Calculated properties

Within PET-OMAD-S (machine-learned potential), Ta2Nb4CN5 (No. 12) (remark: without LO-TO splitting) is found to have a highest Γ-point phonon frequency of 748 cm-1.
Within DFT (PBEsol), Ti4Nb2CN5 (No. 12) (remark: without LO-TO splitting) is found to have a highest Γ-point phonon frequency of 721 cm-1.